First-principles data

* Nb2CN (Imm2, orthorhombic): HSE06 (remark: doubtful: it includes the strain energy of another functional's geometry) ΔH_mix relative to NbN (P-6m2) and NbC (P-6m2) -25.88 meV per atom